r2SCAN+rVV10+SOC gives Sr₈Pd₁₂Cu₄SnSb₁₅ [Imm2, no. 44] a density of states within about 0.4 eV of the Fermi level of 0.387 states/eV per atom.

r2SCAN gives VRu₄Ge₃(100) [I4/mmm, no. 139] (8.4 Å thick film) a mean distance to the nearest neighbour of 2.486 Å, a distance between the film's outermost nuclei of 6.903 Å and a shortest distance between two atoms of 2.434 Å.

TM gives neutral antisite Cu on the Pt sublattice (Cu_{Pt}) in Pt₂CuGa [I4/mmm, no. 139] (periodic cell with 32 atoms) a density of states within about 0.4 eV of the Fermi level of 0.263 states/eV per atom.

r2SCAN predicts that the (100) surface of CoPt5 [Cmmm] (7.7 Å film) has a net moment of 0.54 μB/atom.

SevenNet-l3i5 (machine-learned potential) predicts that TiMo3N4 [P3m1] has an energy of formation of -0.72 eV/atom.

MS-B86bl gives the (11-20) surface of LuScO2 [R-3m] (8.6 Å film) a work function of 2.41 eV.

HISS gives a Ga atom occupying an Al lattice site (Ga_{Al}) in TiCu₂Al [Fm3̄m, no. 225] (1 out of 8) a density of states within about 0.4 eV of the Fermi level of 0.314 states/eV per atom.

EV93 gives CsRb₂MgBr₅ [Immm, no. 71] (remark: doubtful) a hole mass (harmonic mean over directions) of 2.640 m_e.